DFT results

Within HSE06, a (11-20) thin film of LiZrSe2 (roughly 11 Å in thickness, outermost Se sites occupied by S) is found to have a work function of 3.87 eV.

Within HSE06, a Zn_Al center in monoclinic Hf4AlGe7 (No. 5) (substituted fraction x = 1/4) is found to have a substitution energy of 0.42 eV.

Within LDA, V substituting for Ti (12-fold site) in Ti3B2 (P4/mbm) (1 in 18) is found to have a density of states within about 0.4 eV of the Fermi level of 0.961 states/eV per atom.

Within LDA, orthorhombic Li2ZnGeO4 (lithium zinc germanate) (No. 31) (remark: doubtful: it includes the strain energy of another functional's geometry) is found to have an energy of formation of -2.11 eV per atom.